DFT results

| Crystal | Space group | System | Method | Remark | Result |
|---|---|---|---|---|---|
| Ti6NO2 | P-31m | neutral boron in an interstitial position (B_i), supercell size: 27 atoms, reference: pure elements | SCAN+rVV10 | doubtful: it includes the strain energy of another functional's geometry | formation energy -0.49 eV |
| MoO2 | - | slab cut parallel to the (111) plane, thickness ≈ 8 Å | r²SCAN | - | electron affinity 4.23 eV |